| formula | symmetry | case | functional | remark | result |
|---|---|---|---|---|---|
| Sr2TiRuO6 | P4/mmm | - | revPBE | - | calculated E_gap 0.00 eV |
| ScInGa2O6 | R3, #146 | R3 ordering, 38% unlike pairs | DFT (PBE) | doubtful: it includes the strain energy of another functional's geometry | energy relative to the R3 ordering with 25% unlike pairs 0.721 meV/atom |
| KPtS6I | P-31m | - | PET-OMat-S (machine-learned potential) | - | volume 28.8 Å³ per atom |
| ZrVW | Imma | +2.4% biaxial strain in the (010) plane | DFT (PBE) | - | volume 17.9 Å³ per atom |